DFT results

- reaction Ir(Me-amd)(CO)2* + O* → Ir(Me-amd)(CO)* + CO2* on Ir(111) precovered with 7.4 O per nm², 1.61 nm² cell, Me-amd: N,N'-dimethylacetamidinate: rev-vdW-DF2 (remark: the barrier may be too high, as the path starts above the reactants' lowest state; the barrier may be too low, as DFT didn't follow the whole path; DFT didn't follow the whole path) r(Ir···C) of the scissile bond in the transition structure 1.96 Å, C-O separation at the saddle point for the nascent bond 1.90 Å, abs(ν_imag) at the TS, rigid slab 326 cm⁻¹, net adsorbate charge at the transition state from Bader analysis -0.31 e, ZPE difference between transition state and initial state -0.08 eV